compound & system & functional & remark & ⁶⁷Zn C_Q [MHz] \\
\hline
InGaZnO$_{4}$ (amorphous, low density, 5.24 g/cm³) & Zn atom (bonded to 4 O; 3.73 Å from the defect) at interstitial H (charge -1; as a hydroxyl; nearest metals Ga at 2.5 Å, In at 2.6 Å, Zn at 2.8 Å, In at 3.0 Å and In at 3.1 Å) & LAK on r²SCAN geometries & such values missed their lab check; a learned potential made the glass; metals trap two of the electrons, and in HSE06 such forms are almost never as stable as charge +1 & 20.8 \\